With PET-OMat-S (machine-learned potential), we obtain for BaGa [R-3m] (+3% uniaxial strain along [11-20], other dimensions held) a lowest optical phonon at the zone centre (negative if imaginary) of 21.61 cm⁻¹.
With Stillinger-Weber (force field), we obtain for Cd5HgSe4Te2 [P3m1] (+1.5% uniaxial strain along [11-20]) a lowest optical phonon at the zone centre (negative if imaginary) of 26.80 cm⁻¹.
With HSE06 hybrid DFT, we obtain for Mo₂Cr₃Fe [R3̄m] (at 8 GPa) a lowest optical phonon at the zone centre (negative if imaginary) of 120.7 cm⁻¹.
Calculations on Zr₃Ga [P6₃/mmc] with r2SCAN meta-GGA yield a lowest optical phonon at the zone centre (negative if imaginary) of 87.56 cm⁻¹.